Relaxed structures from a DFT study of Sc on Si's site at the C core of the Lomer edge dislocation in SiC (F-43m)

They can include metastable forms and reference structures, such as a clean host or a free molecule. Learned potentials proposed many of the starting structures, and made any amorphous part.

The defect in the dipole's cell (C280ScSi279, charge -1), relaxed in r2SCAN:
560
Lattice="15.3561 -15.482 -1.5404 15.3562 15.482 1.5401 0 0 12.3218" pbc="T T T"
C 23.544 -3.808 -0.104
Si 15.327 -13.814 0
C 16.979 -12.721 0
C 13.931 -12.642 0
Si 15.751 -9.395 0
Si 18.831 -9.442 0
Si 12.738 -9.322 0
Si 9.729 -9.212 0
C 20.43 -8.358 -0.001
C 14.277 -8.266 0
C 17.315 -8.305 0
C 8.187 -8.198 0
C 11.27 -8.21 0
Si 6.65 -5.165 0
Si 9.725 -5.165 0
Si 12.732 -5.074 0
Si 15.729 -4.99 0
Si 18.822 -4.946 0.001
Si 21.978 -4.892 -0.011
Si 25.109 -4.892 -0.012
C 8.187 -4.179 0
C 5.181 -4.061 0
C 11.194 -4.061 0
C 14.158 -3.908 0
C 17.205 -3.861 0.001
C 20.33 -3.79 0.004
C 26.757 -3.79 0.004
Si 7.039 -1.042 0
Si 9.336 -1.042 0
Si 4.184 -0.677 0
Si 12.191 -0.677 0
Si 1.139 -0.58 0.001
Si 15.236 -0.58 0
Si 18.329 -0.506 0
Si 28.758 -0.506 0
Si 21.471 -0.334 0.006
Si 25.615 -0.334 0.006
C 15.087 -14.897 1.541
Si 14.082 -11.559 1.542
Si 17.129 -11.629 1.541
C 18.763 -10.561 1.541
C 15.67 -10.486 1.541
C 12.679 -10.375 1.541
Si 8.187 -7.187 1.54
Si 11.272 -7.19 1.54
Si 14.287 -7.197 1.54
Si 17.328 -7.191 1.54
Si 20.439 -7.204 1.54
Si 23.544 -7.208 1.54
C 6.641 -6.179 1.54
C 9.733 -6.179 1.54
C 12.776 -6.121 1.54
C 15.785 -6.084 1.54
C 18.865 -6.077 1.54
C 21.986 -6.048 1.54
Si 8.187 -3.177 1.54
Si 5.255 -3.019 1.54
Si 11.12 -3.019 1.54
Si 14.027 -2.822 1.54
Si 17.065 -2.756 1.54
Si 20.197 -2.638 1.54
Si 26.89 -2.638 1.54
Sc 23.543 -2.377 1.54
C 6.774 -2.051 1.54
C 9.601 -2.051 1.541
C 3.941 -1.758 1.54
C 12.434 -1.758 1.54
C 15.438 -1.667 1.54
C 18.496 -1.603 1.54
C 28.591 -1.603 1.54
C 21.525 -1.354 1.54
C 25.562 -1.354 1.54
Si 6.24 1.436 1.54
Si 10.135 1.436 1.541
Si 3.056 1.6 1.54
Si 13.319 1.6 1.54
Si 16.404 1.668 1.54
Si 19.418 1.771 1.54
Si 27.67 1.771 1.54
Si 22.255 2.081 1.54
Si 24.833 2.081 1.54
C 8.188 2.408 1.54
C 4.785 2.655 1.54
C 11.59 2.655 1.54
C 14.752 2.761 1.54
C 17.8 2.84 1.54
C 20.698 3.047 1.54
C 26.39 3.048 1.54
C 23.544 3.322 1.54
Si 6.623 5.945 1.54
Si 9.752 5.945 1.54
Si 12.9 6.039 1.54
Si 15.98 6.086 1.54
Si 18.993 6.16 1.54
Si 22.002 6.27 1.54
C 8.187 7.104 1.539
C 11.301 7.124 1.54
C 14.416 7.177 1.54
C 17.455 7.216 1.54
C 20.461 7.272 1.54
Si 18.999 10.407 1.54
Si 12.909 10.535 1.541
Si 16.002 10.492 1.54
C 14.526 11.621 1.541
C 17.573 11.574 1.54
Si 15.323 -13.815 3.082
C 16.976 -12.722 3.081
C 13.93 -12.641 3.086
Si 15.751 -9.395 3.081
Si 18.83 -9.442 3.081
Si 12.738 -9.321 3.081
Si 9.729 -9.211 3.081
C 20.43 -8.358 3.081
C 14.276 -8.266 3.081
C 17.314 -8.304 3.081
C 8.187 -8.197 3.081
C 11.27 -8.209 3.081
Si 6.65 -5.165 3.081
Si 9.725 -5.165 3.081
Si 12.732 -5.074 3.081
Si 15.729 -4.99 3.081
Si 18.822 -4.946 3.079
Si 21.979 -4.891 3.092
Si 25.109 -4.892 3.092
C 8.187 -4.179 3.081
C 5.181 -4.061 3.081
C 11.194 -4.061 3.081
C 14.158 -3.908 3.081
C 17.205 -3.861 3.08
C 20.33 -3.79 3.077
C 26.757 -3.79 3.077
Si 7.039 -1.042 3.08
Si 9.336 -1.042 3.081
Si 4.184 -0.677 3.081
Si 12.19 -0.677 3.081
Si 1.139 -0.58 3.08
Si 15.236 -0.58 3.08
Si 18.329 -0.506 3.08
Si 28.758 -0.506 3.08
Si 21.472 -0.334 3.074
Si 25.615 -0.334 3.075
C 5.903 0.377 3.081
C 10.472 0.376 3.081
C 2.81 0.517 3.081
C 13.565 0.517 3.081
C 16.644 0.584 3.081
C 19.716 0.706 3.097
C 27.371 0.706 3.096
C 22.716 1.062 3.079
C 24.372 1.064 3.079
Si 8.188 3.578 3.081
Si 4.911 3.762 3.081
Si 11.464 3.762 3.081
Si 14.602 3.853 3.081
Si 17.65 3.922 3.082
Si 20.608 4.096 3.081
Si 26.48 4.097 3.081
Si 23.544 4.283 3.081
C 6.597 4.781 3.081
C 9.778 4.781 3.081
C 12.968 4.92 3.081
C 16.061 4.996 3.081
C 19.052 5.107 3.081
C 22.013 5.267 3.081
C 25.074 5.267 3.081
Si 11.293 8.278 3.081
Si 14.403 8.29 3.081
Si 17.444 8.284 3.081
Si 20.459 8.292 3.081
C 9.745 9.434 3.08
C 12.866 9.405 3.081
C 15.946 9.398 3.081
C 18.955 9.361 3.081
Si 14.666 12.726 3.081
Si 17.704 12.66 3.081
C 16.293 13.815 3.081
C 23.543 -3.808 3.183
C 15.073 -14.903 4.621
Si 14.08 -11.559 4.623
Si 17.127 -11.63 4.621
C 18.761 -10.562 4.621
C 15.669 -10.486 4.622
C 12.678 -10.374 4.622
Si 8.187 -7.186 4.621
Si 11.272 -7.189 4.621
Si 14.287 -7.197 4.621
Si 17.326 -7.192 4.621
Si 20.433 -7.212 4.626
Si 23.543 -7.213 4.624
C 6.641 -6.179 4.621
C 9.734 -6.178 4.621
C 12.776 -6.12 4.621
C 15.785 -6.084 4.621
C 18.864 -6.077 4.621
C 21.973 -6.06 4.631
Si 8.187 -3.177 4.621
Si 5.252 -3.019 4.621
Si 11.123 -3.018 4.621
Si 14.037 -2.822 4.621
Si 17.093 -2.758 4.619
Si 20.252 -2.668 4.613
Si 26.835 -2.668 4.613
Si 23.543 -2.572 4.619
C 6.772 -2.051 4.621
C 9.602 -2.051 4.621
C 3.933 -1.759 4.621
C 12.441 -1.759 4.62
C 15.457 -1.669 4.62
C 18.549 -1.608 4.619
C 28.538 -1.608 4.619
C 21.753 -1.475 4.611
C 25.335 -1.475 4.611
Si 6.239 1.436 4.621
Si 10.136 1.435 4.621
Si 3.054 1.599 4.621
Si 13.321 1.599 4.621
Si 16.408 1.667 4.622
Si 19.42 1.771 4.627
Si 27.668 1.772 4.627
Si 22.254 2.08 4.618
Si 24.834 2.08 4.618
C 8.188 2.407 4.621
C 4.784 2.655 4.621
C 11.591 2.654 4.621
C 14.755 2.76 4.622
C 17.801 2.841 4.626
C 20.699 3.048 4.623
C 26.389 3.049 4.623
C 23.544 3.319 4.621
Si 6.623 5.945 4.621
Si 9.752 5.945 4.621
Si 12.901 6.039 4.621
Si 15.98 6.087 4.622
Si 18.993 6.161 4.621
Si 22.002 6.271 4.621
C 8.187 7.104 4.622
C 11.301 7.124 4.622
C 14.416 7.177 4.621
C 17.455 7.216 4.621
C 20.461 7.272 4.621
Si 18.998 10.408 4.621
Si 12.909 10.536 4.62
Si 16.002 10.492 4.621
C 14.526 11.621 4.62
C 17.573 11.574 4.621
Si 15.317 -13.819 6.161
C 16.972 -12.725 6.161
C 13.92 -12.649 6.161
Si 15.751 -9.394 6.161
Si 18.828 -9.445 6.162
Si 12.738 -9.32 6.161
Si 9.728 -9.21 6.161
C 20.427 -8.363 6.164
C 14.276 -8.265 6.161
C 17.315 -8.304 6.161
C 8.187 -8.196 6.161
C 11.269 -8.209 6.161
Si 6.649 -5.164 6.161
Si 9.726 -5.164 6.161
Si 12.734 -5.073 6.161
Si 15.732 -4.989 6.161
Si 18.822 -4.949 6.16
Si 21.965 -4.888 6.159
Si 25.122 -4.887 6.159
C 8.187 -4.179 6.161
C 5.179 -4.061 6.161
C 11.196 -4.061 6.161
C 14.162 -3.907 6.161
C 17.212 -3.86 6.161
C 20.337 -3.792 6.16
C 26.75 -3.792 6.16
C 23.544 -3.696 6.177
Si 7.038 -1.042 6.161
Si 9.336 -1.041 6.161
Si 4.179 -0.678 6.161
Si 12.195 -0.678 6.161
Si 1.128 -0.582 6.161
Si 15.247 -0.582 6.161
Si 18.353 -0.515 6.16
Si 28.734 -0.515 6.16
Si 21.549 -0.37 6.156
Si 25.538 -0.37 6.156
C 5.9 0.376 6.161
C 10.475 0.376 6.161
C 2.803 0.515 6.161
C 13.572 0.515 6.161
C 16.658 0.579 6.161
C 19.753 0.679 6.161
C 27.334 0.679 6.161
C 22.724 1.066 6.16
C 24.363 1.066 6.16
Si 8.188 3.577 6.161
Si 4.91 3.761 6.161
Si 11.465 3.761 6.161
Si 14.604 3.852 6.162
Si 17.651 3.922 6.164
Si 20.609 4.097 6.162
Si 26.479 4.098 6.162
Si 23.544 4.282 6.161
C 6.597 4.78 6.162
C 9.778 4.78 6.162
C 12.969 4.92 6.161
C 16.062 4.996 6.163
C 19.053 5.108 6.162
C 22.014 5.268 6.162
C 25.073 5.268 6.162
Si 11.298 8.27 6.166
Si 14.405 8.29 6.161
Si 17.444 8.285 6.161
Si 20.459 8.293 6.161
C 9.758 9.422 6.171
C 12.867 9.404 6.161
C 15.946 9.398 6.162
C 18.955 9.362 6.161
Si 14.638 12.724 6.159
Si 17.693 12.66 6.161
C 16.274 13.813 6.16
C 15.073 -14.903 7.701
Si 14.08 -11.56 7.699
Si 17.126 -11.631 7.701
C 18.759 -10.565 7.701
C 15.669 -10.487 7.7
C 12.678 -10.374 7.7
Si 8.187 -7.186 7.702
Si 11.272 -7.189 7.701
Si 14.288 -7.197 7.701
Si 17.327 -7.192 7.701
Si 20.435 -7.208 7.701
Si 23.544 -7.212 7.701
C 6.641 -6.178 7.702
C 9.734 -6.178 7.702
C 12.777 -6.12 7.701
C 15.787 -6.083 7.701
C 18.866 -6.076 7.701
C 21.987 -6.043 7.701
Si 8.187 -3.177 7.701
Si 5.251 -3.018 7.701
Si 11.124 -3.018 7.701
Si 14.04 -2.822 7.701
Si 17.097 -2.759 7.701
Si 20.258 -2.669 7.701
Si 26.83 -2.669 7.701
Si 23.544 -2.543 7.701
C 6.772 -2.051 7.701
C 9.603 -2.051 7.701
C 3.932 -1.759 7.701
C 12.443 -1.759 7.701
C 15.462 -1.67 7.701
C 18.557 -1.611 7.701
C 28.531 -1.611 7.701
C 21.769 -1.481 7.701
C 25.318 -1.48 7.701
Si 6.237 1.435 7.701
Si 10.138 1.434 7.701
Si 3.05 1.598 7.701
Si 13.325 1.598 7.701
Si 16.415 1.663 7.701
Si 19.436 1.758 7.701
Si 27.652 1.758 7.701
Si 22.254 2.08 7.701
Si 24.833 2.08 7.701
C 8.187 2.406 7.701
C 4.782 2.653 7.701
C 11.593 2.653 7.701
C 14.759 2.757 7.701
C 17.811 2.833 7.701
C 20.701 3.047 7.701
C 26.387 3.047 7.701
C 23.544 3.318 7.701
Si 6.622 5.942 7.702
Si 9.753 5.942 7.702
Si 12.903 6.036 7.703
Si 15.98 6.087 7.701
Si 18.993 6.161 7.701
Si 22.003 6.272 7.701
C 8.188 7.102 7.704
C 11.304 7.119 7.704
C 14.416 7.177 7.702
C 17.455 7.217 7.702
C 20.462 7.273 7.702
Si 18.997 10.408 7.701
Si 12.909 10.533 7.7
Si 15.999 10.493 7.701
C 14.518 11.622 7.701
C 17.569 11.575 7.701
Si 15.323 -13.815 9.24
C 16.976 -12.723 9.241
C 13.93 -12.641 9.236
Si 15.75 -9.396 9.241
Si 18.828 -9.446 9.24
Si 12.738 -9.321 9.241
Si 9.729 -9.211 9.241
C 20.427 -8.363 9.238
C 14.276 -8.266 9.241
C 17.314 -8.305 9.241
C 8.187 -8.197 9.241
C 11.27 -8.209 9.241
Si 6.649 -5.164 9.242
Si 9.726 -5.164 9.242
Si 12.734 -5.073 9.242
Si 15.732 -4.989 9.242
Si 18.822 -4.949 9.243
Si 21.965 -4.887 9.242
Si 25.122 -4.887 9.242
C 8.187 -4.179 9.242
C 5.179 -4.061 9.242
C 11.196 -4.061 9.242
C 14.162 -3.907 9.242
C 17.212 -3.86 9.242
C 20.337 -3.792 9.242
C 26.75 -3.792 9.242
C 23.544 -3.696 9.224
Si 7.038 -1.042 9.241
Si 9.336 -1.041 9.242
Si 4.179 -0.678 9.242
Si 12.195 -0.678 9.242
Si 1.128 -0.582 9.242
Si 15.247 -0.582 9.242
Si 18.353 -0.515 9.243
Si 28.734 -0.515 9.243
Si 21.55 -0.37 9.247
Si 25.538 -0.37 9.247
C 5.9 0.376 9.242
C 10.475 0.376 9.242
C 2.803 0.515 9.242
C 13.572 0.516 9.242
C 16.658 0.579 9.242
C 19.753 0.678 9.241
C 27.334 0.679 9.241
C 22.724 1.066 9.242
C 24.363 1.066 9.242
Si 8.188 3.575 9.241
Si 4.909 3.759 9.241
Si 11.466 3.759 9.241
Si 14.605 3.85 9.241
Si 17.651 3.922 9.239
Si 20.609 4.097 9.241
Si 26.478 4.098 9.241
Si 23.544 4.282 9.241
C 6.596 4.777 9.241
C 9.778 4.777 9.241
C 12.972 4.916 9.241
C 16.063 4.995 9.24
C 19.053 5.107 9.241
C 22.014 5.268 9.241
C 25.073 5.268 9.241
Si 11.296 8.273 9.241
Si 14.404 8.289 9.242
Si 17.443 8.285 9.241
Si 20.459 8.293 9.241
C 9.744 9.439 9.241
C 12.865 9.405 9.241
C 15.944 9.399 9.241
C 18.954 9.362 9.242
Si 14.634 12.723 9.241
Si 17.691 12.66 9.242
C 16.269 13.812 9.242
C 15.088 -14.898 10.781
Si 14.081 -11.559 10.78
Si 17.129 -11.63 10.781
C 18.762 -10.562 10.781
C 15.67 -10.486 10.781
C 12.679 -10.375 10.781
Si 8.187 -7.187 10.782
Si 11.272 -7.19 10.781
Si 14.287 -7.198 10.781
Si 17.326 -7.192 10.782
Si 20.433 -7.212 10.777
Si 23.544 -7.213 10.778
C 6.641 -6.179 10.782
C 9.734 -6.179 10.782
C 12.776 -6.12 10.781
C 15.785 -6.084 10.781
C 18.864 -6.078 10.781
C 21.973 -6.06 10.771
Si 8.187 -3.177 10.782
Si 5.252 -3.019 10.782
Si 11.123 -3.018 10.782
Si 14.037 -2.822 10.782
Si 17.093 -2.758 10.784
Si 20.253 -2.668 10.789
Si 26.835 -2.668 10.789
Si 23.544 -2.574 10.783
C 6.772 -2.051 10.781
C 9.602 -2.051 10.782
C 3.933 -1.759 10.782
C 12.441 -1.759 10.782
C 15.457 -1.669 10.782
C 18.549 -1.608 10.784
C 28.539 -1.607 10.784
C 21.753 -1.475 10.792
C 25.335 -1.475 10.792
Si 6.239 1.435 10.782
Si 10.136 1.435 10.782
Si 3.054 1.599 10.782
Si 13.321 1.599 10.782
Si 16.408 1.667 10.78
Si 19.42 1.771 10.775
Si 27.668 1.772 10.775
Si 22.254 2.08 10.784
Si 24.834 2.08 10.784
C 8.188 2.406 10.782
C 4.784 2.654 10.782
C 11.591 2.654 10.782
C 14.755 2.759 10.781
C 17.802 2.84 10.776
C 20.699 3.048 10.78
C 26.389 3.048 10.78
C 23.544 3.319 10.781
Si 6.622 5.942 10.78
Si 9.753 5.942 10.78
Si 12.903 6.036 10.78
Si 15.981 6.086 10.781
Si 18.993 6.161 10.781
Si 22.002 6.271 10.781
C 8.188 7.102 10.779
C 11.303 7.119 10.778
C 14.417 7.177 10.781
C 17.455 7.216 10.781
C 20.461 7.272 10.781
Si 18.997 10.408 10.782
Si 12.909 10.533 10.783
Si 15.999 10.493 10.782
C 14.519 11.622 10.782
C 17.569 11.575 10.782
C 5.903 0.376 12.322
C 10.472 0.376 12.322
C 2.81 0.517 12.322
C 13.565 0.517 12.322
C 16.644 0.584 12.321
C 19.715 0.706 12.306
C 27.372 0.706 12.306
C 22.716 1.062 12.323
C 24.373 1.063 12.323
Si 8.188 3.577 12.322
Si 4.911 3.761 12.322
Si 11.464 3.761 12.322
Si 14.602 3.852 12.322
Si 17.65 3.922 12.32
Si 20.608 4.096 12.321
Si 26.48 4.097 12.321
Si 23.544 4.283 12.322
C 6.597 4.78 12.322
C 9.778 4.78 12.322
C 12.968 4.92 12.322
C 16.061 4.995 12.321
C 19.052 5.107 12.321
C 22.013 5.267 12.321
C 25.074 5.267 12.321
Si 11.298 8.27 12.317
Si 14.405 8.289 12.322
Si 17.444 8.284 12.322
Si 20.459 8.292 12.322
C 9.758 9.422 12.312
C 12.867 9.404 12.322
C 15.946 9.398 12.321
C 18.955 9.361 12.322
Si 14.638 12.724 12.324
Si 17.693 12.66 12.322
C 16.274 13.813 12.323
